First-principles data

When YCuTe2(01-13) surface in P3m1 is calculated with r²SCAN+rVV10, the γ_surf is 0.48 J m-2.

When CuAl3As2Se2 in P-4m2 is calculated with r²SCANh, the magnetic moment is 0.00 μ_B/atom.

When BeCdSi2As4 in I-4 is calculated with evGW0, the calculated electronic band gap is 2.01 eV.

When Ca2Zn6Ge3(21-31) surface in P-62m is calculated with r2SCAN meta-GGA, the γ_surf is 0.94 J m-2.